Computed values

1. FePd7 in I4/mmm: r²SCAN modulus of rigidity 66 GPa, elastic modulus (E) 177 GPa
2. MgHf3N in Cmcm: r²SCAN modulus of rigidity 78 GPa, elastic modulus (E) 194 GPa
3. BiIn3O6 in Ia-3: r²SCAN modulus of rigidity 54 GPa, elastic modulus (E) 146 GPa
4. Zr4NbMo12SbO48 in P31m: r2SCAN+rVV10 modulus of rigidity 21 GPa, elastic modulus (E) 53 GPa
5. Gd4SiO4(AsO4)3 in P-4m2: r²SCAN modulus of rigidity 51 GPa, elastic modulus (E) 135 GPa
6. SrThCu2Ge2N2 in P4mm: GGA-PBEsol modulus of rigidity 63 GPa, elastic modulus (E) 162 GPa
7. KGdHfO4 in P-42_1m: r²SCAN modulus of rigidity 46 GPa, elastic modulus (E) 119 GPa
8. LaMo2Si2C in P4/mmm: r²SCAN modulus of rigidity 109 GPa, elastic modulus (E) 270 GPa